HSE06 hybrid DFT run on B_Si+H near the a-SiO2/a-InGaZnO4 interface (model 2), a-SiO2 side of interface 1, d = 3.0 Å (remark: one site in one model; includes a wider rearrangement of the stack; not checked against measurements) finished: binding energy (positive if bound) relative to interstitial H 5.0 Å into the amorphous SiO2 (Fermi level at mid-gap of amorphous InGaZnO4) = 1.87 eV, binding energy (positive if bound) relative to interstitial H 5.0 Å into the amorphous SiO2 (Fermi level at the CBM of amorphous InGaZnO4) = 1.87 eV